Calculated properties

When thermal ALD of Ti5Si3 on Si/Ti-terminated Ti5Si3(0001) from Ti(N(CH3)2)2Cl2, then SiH3Cl (doses: 10 Pa for 2 s then 100 Pa for 10 s, with 5 s purges) is calculated with a mean-field microkinetic model on RPBE//rev-vdW-DF2 (worse than guessing on published processes) (remark: this model missed its lab check; growth from the precursor alone may be false; the model has no sink for the precursor's carbon, so any that stays limits growth; no growth of Ti5Si3; that may be false, as this functional puts deposition too far uphill; the precursor alone deposits more if its residues can form a compound), the net Si growth per cycle (400 °C) is 0.010 atoms/nm² and the net Ti growth per cycle (400 °C) is 0.0050 atoms/nm².